DFT results

Task: estimate the GGA-PBEsol result for LuNbC2 (R-3m) (remark: doubtful).
Answer: lattice constant c 16.26 Å and mean distance from the Lu site to its 6 nearest neighbours 2.384 Å

Task: estimate the GGA-PBEsol result for TlGaBi2 (P4/mmm) (uniaxially strained by +1.6% along [100]).
Answer: lattice constant c 4.995 Å, density 10.36 g/cm³, mean distance to the nearest neighbour 3.333 Å, shortest distance from Bi to its first shell of neighbours 3.333 Å, longest distance from Bi to its first shell of neighbours 3.460 Å and mean transverse strain -0.883 %